Within ωB97M-V//ωB97X-D3(BJ), gaseous GeHMe3 (name: trimethylgermane) is found to have a change in the cation's energy on relaxing from the neutral's geometry of -1.05 eV.